When the sodium gold zinc oxide NaAuZnO$_2$ (space group I4mm) (at p = 7.5 GPa) is calculated with GGA-PBEsol, the density of electronic states g(E) within roughly 0.2 eV on either side of the Fermi level is 0.134 states/eV per atom.
When MoNbS4 (space group P-6m2) is calculated with LDA, the density of electronic states g(E) within roughly 0.2 eV on either side of the Fermi level is 0.454 states/eV per atom, the polycrystalline shear modulus in the Voigt-Reuss-Hill approximation is 38.63 GPa, the VRH Young's modulus is 96.75 GPa, the single-crystal elastic constant C11 is 215.7 GPa, the single-crystal elastic constant C12 is 66.21 GPa and the single-crystal elastic constant C13 is 11.96 GPa.
When WMo6CrN8 (space group Pm) (-2% biaxial strain in the (001) plane) is calculated with LDA, the unit-cell parameter a is 4.751 Å, the lattice constant b is 2.743 Å, the unit-cell edge length c is 11.30 Å, the crystallographic density D$_x$ is 10.41 g cm⁻³, the mean NN distance is 2.091 Å and the shortest N–X distance (X in the first shell) is 2.034 Å.
When YGa2N3 (space group Immm) is calculated with GGA-PBE, the CBM effective mass is 0.11 mₑ.
We ran GGA-PBEsol on CoFe (space group R-3m) and found that its density of electronic states g(E) within roughly 0.2 eV on either side of the Fermi level is 1.349 states/eV per atom, its Fermi-surface average of v$_F$ is 2.713 10⁵ m/s, its spin polarization near the Fermi level is -20.73 %, its maximum local spin moment is 2.255 μB and its total energy with respect to the CsCl structure type is 104.1 meV/atom. In experiments on CoFe (ordered CsCl type, Pm-3m), the ordered moment is 3.05 μB (for Fe, approximate).
We ran GGA-PBEsol on ScGaAl2N4 (space group P3m1) and found that its bulk modulus K is 179 GPa.
We ran r²SCAN on Ga2PAs (space group P-4m2) and found that its single-crystal elastic constant C33 is 129.0 GPa, its single-crystal elastic constant C44 is 66.05 GPa, its ν (Hill average) is 0.230, its hardness (Vickers, empirical estimate) is 7.938 GPa, its longitudinal sound speed in the polycrystalline material is 5.623 km/s and its transverse acoustic velocity v$_T$ in polycrystalline form is 3.328 km/s.
When ordered Sn$_{0.25}$Si$_{0.25}$Ge$_{0.5}$ (space group P3m1) is calculated with GFN1-xTB (tight binding), the cell volume per atom is 25.3 A^3/atom.